{"compound": "NiGe2", "space_group": "Pnnm, No. 58", "system": "fixed PtGe2 cell", "method": "DFT (r2SCAN)", "λ_e-ph": 0.848, "electronic mean free path ℓ at 300 K [nm]": 3.690}
{"compound": "AgAl6", "space_group": "C2/m", "system": "on the lattice of CuAl6", "method": "DFT-PBEsol", "λ_e-ph": 0.390, "electronic mean free path ℓ at 300 K [nm]": 15.16}
{"compound": "Ni2GaAl", "space_group": "Fm-3m", "method": "DFT-PBEsol", "λ_e-ph": 0.359, "electronic mean free path ℓ at 300 K [nm]": 13.42}
{"compound": "CrB-type NbB", "space_group": "Cmcm", "method": "DFT (r2SCAN)", "λ_e-ph": 0.251, "electronic mean free path ℓ at 300 K [nm]": 16.12}
{"compound": "Ni2IrSr2", "space_group": "Immm, No. 71", "method": "DFT (r2SCAN)", "λ_e-ph": 0.212, "electronic mean free path ℓ at 300 K [nm]": 10.16}
{"compound": "Cu3Pt2Y", "space_group": "Imm2, No. 44", "method": "DFT (r2SCAN)", "λ_e-ph": 0.183, "electronic mean free path ℓ at 300 K [nm]": 14.37}
{"compound": "Ru4ZrTi3", "space_group": "Pmmm, No. 47", "system": "fixed Ti3NbRu4 cell", "method": "DFT-PBEsol", "λ_e-ph": 0.157, "electronic mean free path ℓ at 300 K [nm]": 29.59}
{"compound": "RuNb3", "space_group": "Fm-3m, No. 225", "method": "DFT (r2SCAN)", "λ_e-ph": 0.298, "electronic mean free path ℓ at 300 K [nm]": 11.43}
{"compound": "Ta2WAl9", "space_group": "Fmmm", "method": "DFT (r2SCAN)", "λ_e-ph": 0.459, "electronic mean free path ℓ at 300 K [nm]": 7.660}
{"compound": "ReGe", "space_group": "P213", "method": "DFT-PBEsol", "λ_e-ph": 0.673, "electronic mean free path ℓ at 300 K [nm]": 2.030}
{"compound": "InSc3O", "space_group": "Pmmm, No. 47", "method": "DFT (r2SCAN)", "λ_e-ph": 0.271, "electronic mean free path ℓ at 300 K [nm]": 6.544}
{"compound": "AgCuZn4", "space_group": "C2/m", "method": "DFT (r2SCAN)", "λ_e-ph": 0.327, "electronic mean free path ℓ at 300 K [nm]": 19.81}
{"compound": "Al3La", "space_group": "Pmmn, No. 59", "method": "DFT-PBEsol", "λ_e-ph": 0.378, "electronic mean free path ℓ at 300 K [nm]": 8.013}
{"compound": "Cu4RhSc", "space_group": "F-43m, No. 216", "system": "fixed TiRhCu4 cell", "method": "DFT (r2SCAN)", "λ_e-ph": 0.263, "electronic mean free path ℓ at 300 K [nm]": 6.884}
{"compound": "WB2", "space_group": "Pmmn, No. 59", "method": "DFT (r2SCAN)", "λ_e-ph": 0.214, "electronic mean free path ℓ at 300 K [nm]": 21.91}
{"compound": "YAuAgIn", "space_group": "F-43m", "method": "DFT (r2SCAN)", "λ_e-ph": 0.517, "electronic mean free path ℓ at 300 K [nm]": 6.857}
{"compound": "NiCoGeSi", "space_group": "Pmc21, No. 26", "system": "fixed PdNiGeSi cell", "method": "DFT-PBEsol", "λ_e-ph": 0.390, "electronic mean free path ℓ at 300 K [nm]": 3.341}
{"compound": "AgBa4", "space_group": "Pm-3m, No. 221", "method": "DFT-PBEsol", "remark": "doubtful", "λ_e-ph": 0.174, "electronic mean free path ℓ at 300 K [nm]": 7.867}
{"compound": "TiZrB2", "space_group": "Amm2", "method": "DFT-PBEsol", "λ_e-ph": 0.394, "electronic mean free path ℓ at 300 K [nm]": 4.308}
{"compound": "TiZrGeSi3", "space_group": "C2, No. 5", "method": "DFT (r2SCAN)", "λ_e-ph": 0.375, "electronic mean free path ℓ at 300 K [nm]": 9.747}
{"compound": "HfGaZn", "space_group": "Imma", "method": "DFT (r2SCAN)", "λ_e-ph": 0.285, "electronic mean free path ℓ at 300 K [nm]": 6.723}
{"compound": "WMoB", "space_group": "Cmcm, No. 63", "method": "DFT (r2SCAN)", "λ_e-ph": 0.444, "electronic mean free path ℓ at 300 K [nm]": 7.656}
{"compound": "Ti2CuB2", "space_group": "Cmmm", "method": "DFT (r2SCAN)", "λ_e-ph": 0.287, "electronic mean free path ℓ at 300 K [nm]": 10.01}
{"compound": "InCu2Ag", "space_group": "Ama2, No. 40", "method": "DFT (r2SCAN)", "λ_e-ph": 0.371, "electronic mean free path ℓ at 300 K [nm]": 13.53}